Within HSE06 on r2SCAN geometries, an O atom (bonded to 2 In and 1 Ga at 1.86 to 2.16 Å) in InGaZnO4 (amorphous, low density, 5.24 g/cm³) (defect-free, quenched sample 7) (remark: such values missed their lab check; a learned potential made the glass) is found to have a ¹⁷O C_Q of 5.93 MHz. Within r2SCAN meta-GGA, an O atom (bonded to 1 In, 1 Ga and 1 Zn at 1.90 to 2.07 Å) in amorphous In-Ga-Zn-O (In:Ga:Zn = 2:1:1) (defect-free, quenched sample 4) (remark: such values missed their lab check; a learned potential made the glass) is found to have a ¹⁷O C_Q of 5.97 MHz and an EFG asymmetry parameter η of 0.40. An O atom (bonded to 1 In and 2 Ga; 3.96 Å from the defect) at an O vacancy holding one H (charge +1; as H on metal; the missing O was bonded to 3 In; nearest metals In at 2.1 Å, In at 2.2 Å, In at 2.6 Å, Zn at 3.3 Å and Zn at 3.5 Å) in amorphous In-Ga-Zn-O (In:Ga:Zn = 3:1:2) was studied in LAK on r2SCAN geometries (remark: such values missed their lab check; a learned potential made the glass), where its ¹⁷O C_Q equals 5.43 MHz. An O atom (bonded to 1 In and 3 Zn at 2.00 to 2.11 Å) in amorphous In-Ga-Zn oxide (In:Ga:Zn = 1:1:4) (defect-free, quenched sample 1) was studied in r2SCAN with semicore states (remark: such values missed their lab check; a learned potential made the glass), where its ¹⁷O C_Q equals 3.24 MHz. Within HSE06 on r2SCAN geometries, an O atom (bonded to 3 In and 1 Zn; 3.00 Å from the defect) at an O vacancy holding one H (charge -1; as H on metal; the missing O was bonded to 2 In and 2 Zn; nearest metals In at 1.6 Å, In at 1.9 Å, In at 2.5 Å, Zn at 2.5 Å and Zn at 2.8 Å) in amorphous In-Ga-Zn oxide (In:Ga:Zn = 5:1:6) (remark: such values missed their lab check; a learned potential made the glass; it may ionize in a larger cell; metals trap two of the electrons, and in HSE06 such forms are almost never as stable as charge +1; includes a lasting rearrangement of the glass; the sign means little, as η is near 1) is found to have a ¹⁷O C_Q of 2.60 MHz. An O atom (bonded to 3 Ga; 2.55 Å from the defect) at interstitial H (charge -1; as H on metal; nearest metals Ga at 1.5 Å, Ga at 2.9 Å, Ga at 2.9 Å, Ga at 3.0 Å and Ga at 3.3 Å) in glassy Ga2O3 was studied in LAK on r2SCAN geometries (remark: such values missed their lab check; a learned potential made the glass; usually not the lowest form at this charge), where its ¹⁷O C_Q equals 5.18 MHz.